Task: estimate the revTPSS result for the Nb-Ir-Al compound NbIr2Al5 [I4/mmm].
Answer: density of states within about 0.2 eV of the Fermi level 0.126 states/eV per atom

Task: estimate the DFT (PBEsol) result for Sc4RhCo2Hg [R-3m] (-1.2% biaxial strain in the (0001) plane).
Answer: density of states within about 0.2 eV of the Fermi level 0.637 states/eV per atom, spin polarisation near the Fermi level -4.00 %, largest spin moment on one atom 0.289 μB, energy relative to the unstrained cell 2.664 meV/atom and mean in-plane stress, positive in tension -2.116 GPa

Q: What does DFT-LDA give for the Ta-W-Co-Al compound TaWCo4Al2 [P4/mmm]?
A: The density of states within about 0.2 eV of the Fermi level is 0.997 states/eV per atom, the spin polarisation near the Fermi level is -30.73 % and the largest spin moment on one atom is 0.714 μB.

Q: What does MS-PBEl give for Hf2TaS2Se4 [P3m1] (uniaxial strain ∥ [0001]: +1.6%, transverse dimensions constant)?
A: The density of states within about 0.2 eV of the Fermi level is 0.291 states/eV per atom.